Computed values

α-In2Se3-type monolayer of In2SeTe2 (Te-In-Se-In-Te from the bottom), polarization flipped uniformly, lattice held fixed, start state fourfold metal lower and sixfold metal upper, s = path length covering all atoms by r2SCAN+rVV10 (remark: not checked against measurements) → relative energy ΔE at path coordinate s = 0.29 Å 5.7 meV per 5-atom cell, relative energy ΔE at path coordinate s = 0.58 Å 17.4 meV per 5-atom cell, relative energy ΔE at path coordinate s = 0.88 Å 35.9 meV per 5-atom cell, relative energy ΔE at path coordinate s = 1.18 Å 56.9 meV per 5-atom cell, relative energy ΔE at path coordinate s = 1.48 Å 76.0 meV per 5-atom cell, relative energy ΔE at path coordinate s = 1.78 Å 91.8 meV per 5-atom cell